Simulation summary

GaPtS [No. 4] | HISS | calculated E_g (direct): 0.895 eV
Ga4AlPSb4 [R3m], Si substituting for Ga (site 3 of 4), 1 in 12 | DFT-PBEsol (remark: doubtful: it relaxed to a cell whose proportions differ from the given one's by over 8%) | ΔE_sub: 1.15 eV
CFe2La2Si2 [No. 12] | DFT (r2SCAN) | bulk modulus B: 100 GPa
FePtSc2 [No. 225], Al substituting for Fe, substituted fraction x = 1/8 | BLYP (remark: doubtful) | total magnetization of the cell: 2.754 μ_B
Pb3Sn2S2Te3 [Cm], Al substituting for Sn (next to 3 S and 3 Te), 1 in 6 | DFT-PBEsol | cell length a: 7.537 Å | unit-cell parameter b: 4.346 Å | c-axis length: 17.77 Å | ⟨d_NN⟩ (dopant site, 6-fold coordination): 2.709 Å | ΔV_atom/V_atom: -1.442 %
plattnerite (lead dioxide), Au substituting for Pb, substituted fraction x = 1/8 | DFT (r2SCAN) | ΔE_sub: 3.47 eV
Ag2Pt2AlGa [Pm] | DFT-PBEsol | formation energy per atom: -0.42 eV atom⁻¹
CrMoP4 [No. 8] | DFT-PBEsol | formation energy per atom: -0.58 eV atom⁻¹
Cl6HgMnRb2 (10-10) surface [No. 148], slab thickness = 8.4 Å | hybrid DFT (HSE06) (remark: not the ground state) | E_vac − E_VBM: 6.51 eV
SbTi3 (100) surface [No. 140], slab thickness = 10.4 Å | DFT-PBEsol | density of electronic states g(E) within roughly 0.2 eV on either side of the Fermi level: 1.229 states/eV per atom
BiO2Sc2 (101) surface [No. 139], slab thickness = 10.5 Å | MS-B86bl (remark: doubtful: it includes the strain energy of another functional's geometry) | surface formation energy: 0.85 J m-2
Cl2PRh, Si substituting for P in a sheet, substituted fraction x = 1/9 | AM05 | total magnetization of the cell: 1 μ_B | max. atomic spin moment m_s: 0.185 μ_B